Simulation summary

Within r2SCAN+rVV10, the band of the bend of SiH bonded to three Si (4 modes per cell) at the reacting site before the step Si-H* + MoO2Cl2 → Si-MoO2Cl* + HCl on Si(100)-(2×1), with one H on each dimer atom (1.2 nm² cell) (remark: not checked against measurements; this method's intensities are noisy on Si and Ge, and weak ones by twofold or more) is found to have an infrared intensity (per cell, field normal to the surface) of 1.1 km/mol.
The band of the torsion of OH bonded to Si (the higher in wavenumber of 2 such; one mode per cell) at the reacting site after the step O-H* + HfCl4 → O-HfCl3* + HCl on amorphous SiO2 surface model (OH coverage = 4.1 nm⁻²) (in-plane cell area of 1.5 nm²) was studied in r2SCAN+rVV10 (remark: not checked against measurements; one small patch, and a learned potential made the glass; the product may have lower forms; less sure, as it couples to atoms that were held), where its infrared intensity (per cell, field normal to the surface) equals 18 km/mol.
The band of the Si-C stretch of CH3 bonded to Si (mixed with the skeletal bend at Si bonded to C and three N; rock of CH3 bonded to Si; the lower in wavenumber of 2 such; one mode per cell) at the reacting site after the step N-H* + SiMe2(NMe2)2 → N-SiMe(NMe2)2* + CH4 on β-Si3N4(0001) functionalized with NH2 at 6.0/nm² and NH at 6.0/nm² (in-plane cell area of 1.5 nm²) was studied in PBEsol (remark: not checked against measurements; the product may have lower forms; rough, from few k-points), where its infrared intensity (per cell, summed over both in-plane directions) equals 63 km/mol.
Within r2SCAN+rVV10, the band of the torsion of OH bonded to Hf (one mode per cell) at the reacting site before the step O-H* + HfBr4 → O-HfBr3* + HBr on hydroxylated monoclinic HfO2(-111) slab carrying 2.3 bridging and 2.3 terminal OH groups per square nanometer (in-plane cell area of 1.3 nm²) (remark: not checked against measurements) is found to have an infrared intensity (per cell, field normal to the surface) of 52 km/mol.
The band of the O-H stretch of hydrogen-bonded OH bonded to two Al and Hf (2 modes per cell) at the reacting site after the step O-H* + HfI4 → O-HfI3* + HI on hydroxylated alpha-Al2O3 (0001) carrying 15.3 × 10¹⁴ bridging OH/cm² (in-plane cell area of 1.4 nm²) was studied in PBEsol (remark: not checked against measurements; the product may have lower forms; rough, from few k-points), where its infrared intensity (per cell, summed over both in-plane directions) equals 2000 km/mol.
Within PBEsol, the band of the up-and-down vibration of H bonded to three Ru (one mode per cell) at the reacting site before the step Cl* + H* → HCl (earlier: HCl dissociates at a bond to H) on bare Ru(0001) (1.0 nm² cell) (remark: not checked against measurements) is found to have an infrared intensity (per cell, field normal to the surface) of 0.0 km/mol.
The band of the N-H stretch of hydrogen-bonded NH3 bonded to Ga (mixed with the N-H stretch of hydrogen-bonded NH2 bonded to Ga; the highest in wavenumber of 3 such; 3 modes per cell) on GaN(0001) with 0.75 ML NH2 and 0.25 ML NH3 on the top-layer Ga atoms (in-plane cell area of 1.0 nm²) was studied in PBEsol (remark: not checked against measurements; the slab has an unscreened polarization field; rough, from few k-points), where its infrared intensity (per cell, summed over both in-plane directions) equals 2200 km/mol.
The band of the bend of SiH bonded to two Cl and Si (the higher in wavenumber of 2 such; one mode per cell) at the reacting site after the step SiH2Cl2(g) → SiHCl2* + H* (at the two atoms of one dimer (bare Si and bare Si)) on clean Si0.75Ge0.25(001)-2×1 (in-plane cell area of 2.4 nm²) was studied in r2SCAN+rVV10 (remark: not checked against measurements; this method's intensities are noisy on Si and Ge, and weak ones by twofold or more; the product may have lower forms), where its infrared intensity (per cell, field normal to the surface) equals 0.1 km/mol.
Within r2SCAN+rVV10, the band of the antisymmetric C-H stretch of CH3 bonded to Si (6 modes per cell) at the reacting site after the step O-H* + SiMe3(NMe2) → O-SiMe3* + HNMe2 on hydroxylated MgO(111), with 13.1 bridging OH per nm² (in-plane cell area of 0.9 nm²) (remark: not checked against measurements; the product may have lower forms) is found to have an infrared intensity (per cell, field normal to the surface) of 40 km/mol.
Within PBEsol, the band of the Ge-O stretch of OH bonded to Ge (2 modes per cell) at the reacting site after the step O-H* + SiMe3(NMe2) → O-SiMe3* + HNMe2 on OH/H-terminated Ge(100)-(2×1) (one of each per dimer, all OH on the same side of the dimer row) (in-plane cell area of 1.3 nm²) (remark: not checked against measurements; the product may have lower forms; rough, from few k-points) is found to have an infrared intensity (per cell, summed over both in-plane directions) of 66 km/mol.
The band of the bend of NH bonded to three Al (10 modes per cell) on OH/H-terminated AlN(10-10) (one OH on each surface Al, one H on each surface N) (in-plane cell area of 0.9 nm²) was studied in r2SCAN+rVV10 (remark: not checked against measurements), where its infrared intensity (per cell, field normal to the surface) equals 22 km/mol.
Within PBEsol, the band of the Si-Ge stretch of GeH3 bonded to Si (mixed with the motion of the slab's own bonds; one mode per cell) at the reacting site after the step GeH4(g) → GeH3* + H* (at the two atoms of one dimer (bare Si and bare Si)) on clean Si0.5Ge0.5(001)-2×1 (in-plane cell area of 2.5 nm²) (remark: not checked against measurements; the product may have lower forms) is found to have an infrared intensity (per cell, field normal to the surface) of 0.2 km/mol.
The band of the Ti-Cl stretch of Cl bonded to Mo and Ti (one mode per cell) at the reacting site after the step TiCl4 → TiCl3* + Cl* on bare (110)-oriented Mo (in-plane cell area of 1.1 nm²) was studied in rev-vdW-DF2 (remark: not checked against measurements; the product may have lower forms), where its infrared intensity (per cell, field normal to the surface) equals 2.6 km/mol.
Within PBEsol, the band of the antisymmetric N-H stretch of NH2 bonded to Si (2 modes per cell) on amorphous Si2N2O with 1.7 NH2/nm², 3.4 OH/nm² and 3.4 NH/nm² (in-plane cell area of 1.2 nm²) (remark: not checked against measurements; one small patch, and a learned potential made the glass) is found to have an infrared intensity (per cell, field normal to the surface) of 11 km/mol.
The band of the bend of AsH bonded to three Al (the higher in wavenumber of 2 such; one mode per cell) at the reacting site after the step AsH2C(CH3)3(g) → AsHC(CH3)3* + H* (at two bonded surface atoms (bare Al and bare As)) on clean AlAs(110) (in-plane cell area of 1.4 nm²) was studied in PBEsol (remark: not checked against measurements; the product may have lower forms; rough, from few k-points), where its infrared intensity (per cell, summed over both in-plane directions) equals 62 km/mol.
Within rev-vdW-DF2, the band of the bend of SiH bonded to three C (2 modes per cell) at the reacting site before the step SiH3(g) + H* → SiH4(g) (at a surface Si atom) on H-covered 4H-SiC(0001) (in-plane cell area of 1.0 nm²) (remark: not checked against measurements; less sure, as it couples to atoms that were held) is found to have an infrared intensity (per cell, field normal to the surface) of 0.0 km/mol.